First-principles data

crystal & case & functional & remark & dopant solution energy per Ga atom, β-Ga2O3 consumed and monoclinic ZrO2 released [eV per Ga] \\
\hline
T-phase (P42/nmc) ZrO2 (101) film with 6 layers of metal ions and vacuum on both sides & Miller indices referred to a 3.6 × 3.6 × 5.2 Å cell, clean surfaces, 2 Ga substituting for Zr and 1 O vacancy per 45 Å² cell, dopants in the central layers & one-shot HSE06 on r2SCAN+rVV10 orbitals and geometries & not checked against measurements; the doped film is only metastable & 0.920 \\